r2SCAN+rVV10 run on InSnS2 (P-1, No. 2) finished: ΔE_hull = 122 meV per atom, cohesive energy = 3.57 eV per atom, ρ_calc = 4.87 g/cc, formation energy with SOC = -0.494 eV per atom
r²SCAN run on La2Co4GaAl (P-3m1, No. 164) finished: number of electrons in occupied 5d states per La atom = 2.1, barycentre of the filled part of the La 5d band referenced to the Fermi energy = -2.17 eV, number of electrons in occupied 4f states per La atom = 0.2, barycentre of the filled part of the La 4f band referenced to the Fermi energy = -1.73 eV, number of electrons in occupied 3d states per Co atom = 7.8, barycentre of the filled part of the Co 3d band referenced to the Fermi energy = -2.54 eV
r2SCAN+rVV10 run on Pt2RhS6 (C2/m, No. 12) finished: L* value = 68, CIELAB a* = 2, CIELAB yellow-blue coordinate b* = -4, CIE 1976 a,b chroma = 5
HSE06 run on CsTlRu2O8 (C2/m, No. 12) finished: calculated bandgap = 0.79 eV